Simulation summary

1. Ba2PbGe2O7 in P-1, (001) surface: r2SCAN+rVV10 surface energy 0.51 J m⁻²
2. Th2MoO5 (101) surface in No. 87: r²SCAN surface energy 1.47 J m⁻²
3. Nb6As2S7 (0001) surface in No. 189: r²SCAN surface energy 0.21 J m⁻²
4. indium nitride (InN), (21-30) surface: r2SCAN+rVV10 surface energy 1.72 J m⁻²
5. LiPt2Zn in Fm-3m, (111) surface: r²SCAN surface energy 1.62 J m⁻²
6. thorium silicate (ThSiO4) in No. 88, (103) surface: r²SCAN surface energy 1.18 J m⁻²
7. NaAlSnP2 (10-11) surface in No. 160: r2SCAN+rVV10 surface energy 0.73 J m⁻²
8. BaTb2S4 in Pnma, (001) surface: r²SCAN surface energy 0.67 J m⁻²
9. LiC2 (11-21) surface in No. 191: r²SCAN (remark: perhaps lowered by a distortion) surface energy 0.33 J m⁻²
10. Sc3Hf2B4N3 (10-10) surface in No. 186: PBEsol surface energy 3.00 J m⁻²
11. LuHfTaN4 (110) surface in No. 36: r²SCAN surface energy 1.71 J m⁻²
12. Na2CaMo6Se8 (11-1) surface in No. 1: r²SCAN surface energy 0.45 J m⁻²
13. Na3LiW2Mo4Se8 (100) surface in No. 2: r²SCAN surface energy 0.43 J m⁻²
14. antifluorite lithium telluride (111) surface in No. 225: r2SCAN+rVV10 surface energy 0.34 J m⁻²
15. YZr11N16 in Pm, (201) surface: r²SCAN surface energy 1.73 J m⁻²
16. copper(II) metaarsenite (CuAs2O4) in No. 135, (310) surface: r2SCAN+U+rVV10 surface energy 0.37 J m⁻²
17. ZrAu (001) surface in No. 129: r²SCAN surface energy 1.46 J m⁻²
18. YPd (101) surface in No. 62: r²SCAN surface energy 1.24 J m⁻²
19. LaTh (110) surface in No. 123: r²SCAN surface energy 0.91 J m⁻²
20. KBa6CaBi3Te3 (2-1-13) surface in No. 146: r2SCAN+rVV10 surface energy 0.58 J m⁻²
21. Zr15WO9N16 (10-11) surface in No. 146: r²SCAN surface energy 1.50 J m⁻²
22. Li2Ba2AsP (011) surface in No. 59: r²SCAN surface energy 0.61 J m⁻²
23. C16 Zr2Ni (101) surface, without spin polarization: r²SCAN surface energy 1.86 J m⁻²
24. AlTi6O3 (10-11) surface in No. 194: PBEsol surface energy 2.11 J m⁻²
25. Mg4Ni4RuRh3In4 (111) surface in No. 215, without spin polarization: r²SCAN surface energy 1.68 J m⁻²
26. AlHfTaN4 (001) surface in No. 91: r²SCAN (remark: may be polar) surface energy 2.10 J m⁻²
27. Pt5Ga3 in Cmmm, (131) surface: r²SCAN surface energy 1.39 J m⁻²
28. K4Hf3Ti9N16 in P4mm, (100) surface: r²SCAN surface energy 1.32 J m⁻²
29. NiCu5Ge2 (111) surface in No. 123, without spin polarization: r²SCAN surface energy 1.25 J m⁻²
30. Ba13Au14Bi14 (0001) surface in No. 166: r²SCAN surface energy 0.43 J m⁻²
31. sodium germanide (NaGe) in No. 88, (120) surface: r²SCAN surface energy 0.41 J m⁻²
32. Ba2ZrTaO6 (100) surface in No. 225: r²SCAN surface energy 1.23 J m⁻²